| formula | symmetry | case | method | result |
|---|---|---|---|---|
| L10 AuCu | P4/mmm | uniaxial [110] strain of -1% | HSE | density of states within about 0.2 eV of the Fermi level 0.205 states/eV per atom; mean Fermi velocity 12.21 10⁵ m/s; energy relative to the unstrained cell 0.614 meV/atom; uniaxial stress, positive in tension -0.650 GPa |
| Ti2NbMg | P4/mmm | on the lattice of Ti2NbIn | r²SCAN | density of states within about 0.2 eV of the Fermi level 1.240 states/eV per atom; mean Fermi velocity 2.674 10⁵ m/s; Drude plasma energy (mean over directions) 4.098 eV; Drude plasma energy (in the basal plane) 4.253 eV; Drude plasma energy (along c) 3.768 eV; resistivity times mean free path, ρλ (mean over directions) 9.661 10⁻¹⁶ Ω m² |
| tetragonal MgVGe | P4/nmm | pressurized to 4 GPa | LDA | density of states within about 0.2 eV of the Fermi level 0.487 states/eV per atom |
| SnTe2 | P63/mmc | on the lattice of TiTe2 | r2SCAN+rVV10 | density of states within about 0.2 eV of the Fermi level 0.691 states/eV per atom |
| cubic RuNiGe2 | Fm-3m | - | GGA-PBEsol | density of states within about 0.2 eV of the Fermi level 0.891 states/eV per atom; mean Fermi velocity 3.697 10⁵ m/s; elastic constant C11 185.7 GPa; elastic constant C12 192.3 GPa; elastic constant C44 17.70 GPa |
| tetragonal ScZnAg2 | P4mm | constrained to the ScAuAg2 lattice | HSE | density of states within about 0.2 eV of the Fermi level 0.483 states/eV per atom; mean Fermi velocity 4.781 10⁵ m/s |
| Ru | - | - | HSE | density of states within about 0.2 eV of the Fermi level 0.598 states/eV per atom; mean Fermi velocity 9.107 10⁵ m/s |
| rhombohedral CuAl4Si | R-3m | constrained to the PtAl4Si lattice | GGA-PBEsol | density of states within about 0.2 eV of the Fermi level 0.319 states/eV per atom; Drude plasma energy (mean over directions) 6.382 eV; Drude plasma energy (in the basal plane) 6.998 eV; Drude plasma energy (along c) 4.926 eV; resistivity times mean free path, ρλ (mean over directions) 11.61 10⁻¹⁶ Ω m²; resistivity times mean free path, ρλ (in the basal plane) 9.914 10⁻¹⁶ Ω m² |